Zr2Ti3Si4 (space group P41212, #92) by r²SCAN => density ρ 4.99 g/cm³, energy relative to competing phases -79 meV/atom, cohesive energy of the solid 5.86 eV/atom, N(EF) 0.58 per eV per atom
BiTeS (space group C2/m) by r2SCAN+rVV10 => density ρ 6.71 g/cm³, energy relative to competing phases 53 meV/atom, cohesive energy of the solid 2.99 eV/atom, N(EF) 0.05 per eV per atom
PbO (space group Aem2, #39) by r2SCAN+rVV10 => density ρ 9.69 g/cm³, energy relative to competing phases 12 meV/atom, cohesive energy of the solid 4.24 eV/atom [measured: PbO (phase not stated): density = 9.35 g/cm³, cohesive energy = 661.5 kJ/mol (standard enthalpy of atomisation at 298 K)]
ordered Cs0.5Li0.5Mg3B7F28 (space group P-3, #147) by r²SCAN => density ρ 2.06 g/cm³, energy relative to competing phases 8 meV/atom, cohesive energy of the solid 5.17 eV/atom
SrAg2O2 (space group I41/amd, #141) by r²SCAN => density ρ 6.68 g/cm³, energy relative to competing phases 49 meV/atom, cohesive energy of the solid 3.92 eV/atom
TaRu3 (space group Pm-3m, #221) by PBEsol => density ρ 14.04 g/cm³, energy relative to competing phases 39 meV/atom, N(EF) 1.06 per eV per atom
CaCoC2 (space group Cmcm, #63) by r²SCAN => density ρ 4.08 g/cm³, cohesive energy of the solid 5.60 eV/atom, N(EF) 0.309 per eV per atom
SrZn15S16 (space group Pc, #7) by r2SCANh => density ρ 4.06 g/cm³
BaSi4O9 (space group P-6c2) by r²SCAN => density ρ 3.80 g/cm³, energy relative to competing phases 10 meV/atom, cohesive energy of the solid 6.38 eV/atom
NbReSi2 (space group Pbam, #55) by r²SCAN => density ρ 9.45 g/cm³, energy relative to competing phases 110 meV/atom, cohesive energy of the solid 6.26 eV/atom, N(EF) 0.52 per eV per atom
NaTaSe2 (space group P63/mmc, #194) by r2SCAN+rVV10 => density ρ 7.55 g/cm³, energy relative to competing phases -17 meV/atom, cohesive energy of the solid 4.83 eV/atom
CaMgP8 (space group P-1, #2) by r2SCAN+rVV10 => density ρ 2.44 g/cm³, energy relative to competing phases 30 meV/atom, cohesive energy of the solid 3.72 eV/atom
La2VReSb2O12 (space group P21/m, #11) by r²SCAN => density ρ 5.06 g/cm³, energy relative to competing phases 75 meV/atom, cohesive energy of the solid 5.71 eV/atom
hexagonal GdInO3 by r²SCAN => density ρ 7.38 g/cm³, energy relative to competing phases -5 meV/atom, cohesive energy of the solid 5.78 eV/atom
Rb5Mn2O8(O2)2 (space group P-1, #2) by r²SCAN => density ρ 3.49 g/cm³, energy relative to competing phases 23 meV/atom, cohesive energy of the solid 3.80 eV/atom
Zr2Bi2N (space group P-3m1, #164) by r²SCAN => density ρ 9.06 g/cm³, energy relative to competing phases 70 meV/atom, cohesive energy of the solid 5.07 eV/atom, N(EF) 0.49 per eV per atom